bare Fe(100) slab, recoil ejection of Fe from the surface, kick along the outward normal to the Fe atom, which has 9 Fe-Fe bonds to the surface and is outermost, 0.65 nm² cell at 0 K, one trajectory after a recoil of 5.865 eV / r2SCAN molecular dynamics / force on iron directed back towards the surface at 13.22 fs 1.84 eV/Å / force on iron directed back towards the surface at 24.24 fs 2.38 eV/Å / force on iron directed back towards the surface at 39.38 fs 2.15 eV/Å / force on iron directed back towards the surface at 54.33 fs 1.76 eV/Å / force on iron directed back towards the surface at 76.26 fs 1.21 eV/Å / force on iron directed back towards the surface at 103.95 fs 0.73 eV/Å